Formula, Space group, Functional, Average volume per atom [A^3/atom]
ScMnRhPt, F4̄3m, DFT-LDA, 14.8